Simulation summary

Crystal	Symmetry	Theory	DOS(EF) [per eV per atom]
InMg₄Sc₃	Immm, orthorhombic	DFT (r2SCAN)	0.60
Ti₈MgS₁₆	P3̄m1, trigonal	r2SCAN+rVV10	0.43
Fe₃Mn	P6₃/mmc, hexagonal	DFT (r2SCAN)	0.71
Zn₂PtZr	F4̄3m, cubic	DFT (r2SCAN)	0.39
Co₂AgSe₄	Fd3̄m, cubic	DFT (r2SCAN)	0.47
Zn₄MnHf₅	P4/mmm, tetragonal	DFT (r2SCAN)	0.32
Ce₄PbS₈	C2/m, monoclinic	r2SCAN+rVV10	1.59
Co₄Nb₅P₄	I4/m, tetragonal	DFT (r2SCAN)	0.48
CaAu3In2	P6/mmm	DFT (r2SCAN)	0.33
AlFeSc₂	P4/mmm, tetragonal	DFT (r2SCAN)	0.75
Nb₂CrTe₆	C2/m, monoclinic	r2SCAN+rVV10	0.44
Rh₂ZrMg	Fm3̄m, cubic	DFT (r2SCAN)	0.23
Al₃GaAg₃	P6₃/m, hexagonal	DFT (r2SCAN)	0.35
Sr2MgCuZn2	Ibam	DFT (r2SCAN)	0.53
NbTi₅N₆	C2/m, monoclinic	DFT (r2SCAN)	0.43
Mg5Pd2	Ibam	DFT (r2SCAN)	0.34